DFT results

According to DFT-PBEsol, MnNbRb₂F₆ (#225) (remark: doubtful: a reported test of magnetic order or of stability may not show what is said of it) has a net moment of 0.2 μB per atom.
At the GAM level, AlCdLiTe₃ (#8) shows a hole mass (harmonic mean over directions) of 0.981 m_e, a shear modulus (Hill average) of 12.82 GPa, a Young's modulus (Hill average) of 32.92 GPa, a Poisson's ratio (Hill average) of 0.284 and a longitudinal speed of sound in a polycrystal of 3.148 km/s.
According to DFT-r2SCAN, In₃Sb₂ (#164) has an energy of formation of 0.0 eV per atom.
At the r²SCAN-L level, Y₃MgC (#221) (under uniaxial strain of +1% in the [110] direction) shows a density of states within about 0.2 eV of the Fermi level of 1.277 states/eV per atom, an energy relative to the unstrained cell of 0.561 meV/atom and a uniaxial stress, positive in tension of 1.003 GPa.
According to DFT-r2SCAN, Zr4Fe2Pt2Bi3Sb (C2) has a lowest optical phonon at the zone centre (negative if imaginary) of 77.04 cm⁻¹.
According to PET-OMat-S (machine-learned potential), In₃AuBa (#107) has a volume of 29 Å³ per atom.
At the r²SCAN+D3(BJ)-ATM level, Ti₂CaSrN₄ (#99) (remark: doubtful) shows a static permittivity of 28.
At the DFT-HSE06 level, SrHOI (#186) (at 6 GPa) shows a calculated smallest direct gap of 5.119 eV.